DFT results

HSE06 hybrid DFT predicts that Cu in an interstitial position in melt-quenched amorphous La–Si–O (18.2 at.% La, 18.2 at.% Si and 63.6 at.% O) (mean over sites) (remark: this method failed its lab check; a learned potential made the glass) has an effective correlation energy U for charge state +1 of 2.95 eV and an effective correlation energy U for charge state 0 of -0.85 eV.
HSE06 hybrid DFT predicts that Cl in an interstitial position in melt-quenched amorphous La–O (40 at.% La and 60 at.% O) (mean over sites) (remark: this method failed its lab check; a learned potential made the glass; only 1 of 5 sites gave a value) has an effective correlation energy U for charge state 0 of -1.74 eV.
HSE06 hybrid DFT gives Au in an interstitial position in melt-quenched amorphous La–Al–O (20 at.% La, 20 at.% Al and 60 at.% O) (mean over sites) (remark: this method failed its lab check; a learned potential made the glass) an effective correlation energy U for charge state +1 of 2.71 eV and an effective correlation energy U for charge state 0 of -0.89 eV.